Simulation summary

tantalum nitride [P-6m2, No. 187], Ni diffusing by the vacancy mechanism, replacing nitrogen, with a nitrogen-site vacancy as its partner
functional: PBEsol on r2SCAN geometries
remark: not checked against measurements; may not be converged with the cell's size
vacancy–solute binding energy, positive for attraction: 1.01 eV

hafnium nitride [Fm-3m, No. 225], Al diffusing by the vacancy mechanism, replacing hafnium, with a hafnium-site vacancy as its partner
functional: optB86b-vdW on r2SCAN geometries
remark: not checked against measurements
vacancy–solute binding energy, positive for attraction: 0.25 eV